{"compound": "calcium silver copper phosphide (Ca2AgCu3P4)", "space_group": "P-4m2", "system": "Sb substituting for P (site 3 of 3), x_Sb = 25%", "method": "TASK", "density of electronic states g(E) within roughly 0.4 eV on either side of the Fermi level [states/eV per atom]": 0.311}
{"compound": "TiMo2Ge6", "space_group": "C222", "method": "DFT (LDA)", "density of electronic states g(E) within roughly 0.4 eV on either side of the Fermi level [states/eV per atom]": 0.407}
{"compound": "In3PSb2", "space_group": "P-3m1", "method": "hybrid DFT (HSE06)", "density of electronic states g(E) within roughly 0.4 eV on either side of the Fermi level [states/eV per atom]": 0.414}
{"compound": "Zr-Mo-Zn compound Zr3MoZn2", "space_group": "Cmmm", "method": "r²SCAN+SOC", "density of electronic states g(E) within roughly 0.4 eV on either side of the Fermi level [states/eV per atom]": 0.769}
{"compound": "Sr3HfAl2O9", "space_group": "P-3m1", "method": "BEEF-vdW", "density of electronic states g(E) within roughly 0.4 eV on either side of the Fermi level [states/eV per atom]": 0.573}
{"compound": "Sr-Mg-Pd compound SrMg2Pd", "space_group": "Cmcm", "system": "Ba substituting for Sr, 1 of 8 replaced", "method": "r²SCAN+SOC", "density of electronic states g(E) within roughly 0.4 eV on either side of the Fermi level [states/eV per atom]": 0.533}
{"compound": "B2 RhAl", "space_group": "Pm-3m", "system": "Li substituting for Al, 1 of 16 replaced", "method": "optB88-vdW", "density of electronic states g(E) within roughly 0.4 eV on either side of the Fermi level [states/eV per atom]": 0.203}
{"compound": "ZrPtS2Se2", "space_group": "P-3m1", "system": "As substituting for Se, 1 of 8 replaced", "method": "rVV10", "density of electronic states g(E) within roughly 0.4 eV on either side of the Fermi level [states/eV per atom]": 0.368}
{"compound": "Ba-Sr-Al compound BaSrAl4", "space_group": "F-43m", "system": "K substituting for Sr, 1 of 4 replaced", "method": "HISS+SOC", "density of electronic states g(E) within roughly 0.4 eV on either side of the Fermi level [states/eV per atom]": 0.434}
{"compound": "Nb-Mn-Fe compound Nb4Mn3Fe", "space_group": "Pmmm", "method": "DFT (PBEsol)", "density of electronic states g(E) within roughly 0.4 eV on either side of the Fermi level [states/eV per atom]": 0.718, "spin polarization near EF [%]": 22.58, "maximum spin magnetic moment on a single atom [Bohr magnetons]": 0.846}
{"compound": "tin germanide (Sn3Ge5)", "space_group": "Cm", "system": "neutral missing Sn atom (site 3 of 3), supercell size: 32 atoms", "method": "DFT (PBEsol)", "density of electronic states g(E) within roughly 0.4 eV on either side of the Fermi level [states/eV per atom]": 0.218}
{"compound": "calcium platinum palladium silicide (Ca2PtPd3Si4)", "space_group": "C222", "system": "Bi substituting for Si (site 3 of 3), 1 of 12 replaced", "method": "r²SCAN+SOC", "density of electronic states g(E) within roughly 0.4 eV on either side of the Fermi level [states/eV per atom]": 0.398}
{"compound": "D019 WIr3", "space_group": "P6_3/mmc", "system": "Zn substituting for Ir, 1 of 18 replaced", "method": "vdW-DF3-opt1", "density of electronic states g(E) within roughly 0.4 eV on either side of the Fermi level [states/eV per atom]": 0.593}
{"compound": "Sc-Rh-Pt compound Sc3RhPt3", "space_group": "R-3", "system": "Au substituting for Rh (14-fold site), 1 of 4 replaced", "method": "DFT (PBEsol)", "density of electronic states g(E) within roughly 0.4 eV on either side of the Fermi level [states/eV per atom]": 0.516}
{"compound": "Hf2TaSnS8", "space_group": "P3m1", "system": "neutral Sn-on-Hf antisite (site 1 of 2), 48-atom cell", "method": "r²SCAN+SOC", "remark": "doubtful: the average over energy may be far from the value at the Fermi level itself, and can even change the other way", "density of electronic states g(E) within roughly 0.4 eV on either side of the Fermi level [states/eV per atom]": 0.176}
{"compound": "palladium telluride (Pd3Te4)", "space_group": "C2/m", "method": "v2-sregTM", "density of electronic states g(E) within roughly 0.4 eV on either side of the Fermi level [states/eV per atom]": 0.526}
{"compound": "Fe-Pt-Ni compound Fe2Pt5Ni7", "space_group": "P4/mmm", "method": "AM05", "density of electronic states g(E) within roughly 0.4 eV on either side of the Fermi level [states/eV per atom]": 1.333, "spin polarization near EF [%]": -37.70, "maximum spin magnetic moment on a single atom [Bohr magnetons]": 2.723}
{"compound": "TiHf4NbC6", "space_group": "P3m1", "method": "r²SCAN-L", "density of electronic states g(E) within roughly 0.4 eV on either side of the Fermi level [states/eV per atom]": 0.199}
{"compound": "hafnium silicide (Hf3Si2)", "space_group": "P4/mbm", "system": "In substituting for Si, 1 of 12 replaced", "method": "DFT (LDA)", "density of electronic states g(E) within roughly 0.4 eV on either side of the Fermi level [states/eV per atom]": 0.680}
{"compound": "Pd-Ag compound Pd7Ag6", "space_group": "R-3m", "system": "neutral missing Ag atom (16-fold site), supercell size: 52 atoms", "method": "TM", "density of electronic states g(E) within roughly 0.4 eV on either side of the Fermi level [states/eV per atom]": 0.614}
{"compound": "tantalum iron phosphide (TaFeP)", "space_group": "Pnma", "method": "optB86b-vdW", "density of electronic states g(E) within roughly 0.4 eV on either side of the Fermi level [states/eV per atom]": 0.429}
{"compound": "Zr-Nb-Mn compound ZrNbMn4", "space_group": "F-43m", "system": "Ti substituting for Nb, 1 of 4 replaced", "method": "DFT (PBEsol)", "density of electronic states g(E) within roughly 0.4 eV on either side of the Fermi level [states/eV per atom]": 1.317, "spin polarization near EF [%]": 13.97, "total spin moment per cell [Bohr magnetons]": 10.7, "maximum spin magnetic moment on a single atom [Bohr magnetons]": 0.780}
{"compound": "Al2BNAs2", "space_group": "Cm", "method": "DFT (LDA)", "density of electronic states g(E) within roughly 0.4 eV on either side of the Fermi level [states/eV per atom]": 0.067}
{"compound": "D022 Pd3In", "system": "Pb substituting for In, 1 of 8 replaced", "method": "DFT (PBEsol)", "density of electronic states g(E) within roughly 0.4 eV on either side of the Fermi level [states/eV per atom]": 0.544}
{"compound": "zirconium telluride (Zr5Te4)", "space_group": "I4/m", "system": "Ca substituting for Zr (12-fold site), 1 of 15 replaced", "method": "DFT (PBEsol)", "density of electronic states g(E) within roughly 0.4 eV on either side of the Fermi level [states/eV per atom]": 0.696}
{"compound": "strontium silicide (Sr3Si5)", "space_group": "P31m", "system": "As substituting for Si (8-fold site), 1 of 15 replaced", "method": "r²SCAN+D3(BJ)-ATM", "density of electronic states g(E) within roughly 0.4 eV on either side of the Fermi level [states/eV per atom]": 0.318}
{"compound": "BaAg2VSe3S", "space_group": "P1", "method": "DFT (r2SCAN)", "density of electronic states g(E) within roughly 0.4 eV on either side of the Fermi level [states/eV per atom]": 0.217, "spin polarization near EF [%]": 82.63, "maximum spin magnetic moment on a single atom [Bohr magnetons]": 1.169}
{"compound": "Sb3AsTe3", "space_group": "C2/m", "system": "neutral missing Sb atom (site 1 of 3), supercell size: 42 atoms", "method": "HSE06+D3(BJ)", "density of electronic states g(E) within roughly 0.4 eV on either side of the Fermi level [states/eV per atom]": 0.175}
{"compound": "Ba-Pd-Au-Ag compound Ba6PdAu2Ag", "space_group": "R3", "system": "neutral missing Au atom (next to 6 Ba and 1 Pd), supercell size: 30 atoms", "method": "HISS", "density of electronic states g(E) within roughly 0.4 eV on either side of the Fermi level [states/eV per atom]": 0.613}
{"compound": "Ti-Cu-Al compound TiCuAl", "space_group": "Amm2", "method": "r²SCAN+D3(BJ)-ATM", "density of electronic states g(E) within roughly 0.4 eV on either side of the Fermi level [states/eV per atom]": 0.513, "spin polarization near EF [%]": -3.83, "maximum spin magnetic moment on a single atom [Bohr magnetons]": 1.179}
{"compound": "Y4Ag3Ga", "space_group": "R-3m", "system": "neutral Ag vacancy (site 1 of 2), 32-atom cell", "method": "hybrid DFT (HSE06)", "density of electronic states g(E) within roughly 0.4 eV on either side of the Fermi level [states/eV per atom]": 0.605}
{"compound": "NbMoSe2Te2", "space_group": "P-6m2", "system": "neutral Mo-on-Te antisite, 24-atom cell", "method": "rev-vdW-DF2", "density of electronic states g(E) within roughly 0.4 eV on either side of the Fermi level [states/eV per atom]": 0.569}